Computed values

rev-vdW-DF2 gives O2 adsorbed on Al3Sc(111) exposing both Al and Sc atoms (remark: some starts fell apart, so it may be short-lived) a shortest interfacial O–Sc bond, adsorbate O to surface Sc of 1.97 Å, a shortest interfacial O–Al bond, adsorbate O to surface Al of 1.92 Å and an intramolecular O–O bond length of the adsorbed species of 1.56 Å.